DFT results

We ran r2SCAN on Mo at the Σ5 symmetric tilt GB in bcc W with boundary plane (310) and tilt axis [001] (occupying W lattice sites, 3.15 solutes per nm²) and found that its minimum Mo-W distance is 2.55 Å, its Bader partial charge on the Mo solute is 0.15 e and its solute-induced expansion normal to the boundary (relative to the clean boundary) is -0.01 Å.